When MgBi$_2$HfO$_6$ [R3, rhombohedral] is calculated with HSE06, the calculated bandgap energy is 4.38 eV.
When Be$_3$ZnSe$_4$ [P$\bar{4}$3m, cubic] (at 2.5 GPa) is calculated with optB88-vdW, the calculated bandgap energy is 2.77 eV.
When ScAgO [P4/nmm, tetragonal] (on the lattice of LuAgO) is calculated with PBEsol, the calculated bandgap energy is 0.00 eV.
We ran HSE06 on MgCdAl$_4$O$_8$ [F$\bar{4}$3m, cubic] and found that its calculated bandgap energy is 5.40 eV.
When Hg$_2$MnZnS$_2$Se$_2$ [P1, triclinic] is calculated with OFR2, the calculated bandgap energy is 0.54 eV.
When TaMoGa [I4mm] is calculated with PBEsol, the calculated bandgap energy is 0.00 eV.
When YGaN2 [P-4m2] (+1% uniaxial strain along [100], other dimensions held) is calculated with r²SCAN, the calculated bandgap energy is 0.77 eV.
When MgBi$_4$O$_8$ [P$\bar{1}$, triclinic] is calculated with LDA, the calculated bandgap energy is 0.77 eV.
When BaAu2P4 [Fddd] is calculated with HSEsol, the calculated bandgap energy is 0.59 eV.
When 4H-SiC [P63mc] (+3% biaxial strain in the (10-10) plane, other dimensions held) is calculated with HSE06, the calculated bandgap energy is 2.84 eV. Experiment gives unstrained SiC (4H, P63mc) a band gap of 3.3 eV (approximate).
When TiMo$_5$IrAg [Pmm2, orthorhombic] is calculated with HSE06, the calculated bandgap energy is 0.00 eV.
When YAuTe2 [R-3m] is calculated with DD-r²SCANH, the calculated bandgap energy is 1.80 eV.